Calculated properties

PBE run on +2% strained Pt/Rh/Ir(111) at 150 °C finished: d-band centre = -2.44 eV, lowest exchange energy with the second layer = 0.42 eV, M-CO stretch of atop CO = 482 cm⁻¹, desorption temperature = 400 K, CO coverage = 0.51 ML